DFT results

| Crystal | Symmetry | Functional | Result |
|---|---|---|---|
| monoclinic YMgRhSi2 | C2/m | r²SCAN | mean Bader charge (Y) 1.65 e; mean Bader charge (Mg) 1.56 e; mean Bader charge (Rh) -1.37 e; mean Bader charge (Si) -0.92 e |
| monoclinic La4IrPdTe2 | P2/m | r²SCAN+rVV10 | mean Bader charge (La) 1.51 e; mean Bader charge (Ir) -1.96 e; mean Bader charge (Pd) -1.54 e; mean Bader charge (Te) -1.28 e |
| LaYRh | P21/c | r²SCAN | mean Bader charge (La) 1.10 e; mean Bader charge (Y) 1.32 e; mean Bader charge (Rh) -2.43 e |
| monoclinic Tl2Ag2USe4 | C2/m | r²SCAN+rVV10 | mean Bader charge (Tl) 0.57 e; mean Bader charge (Ag) 0.24 e; mean Bader charge (U) 1.94 e; mean Bader charge (Se) -0.89 e |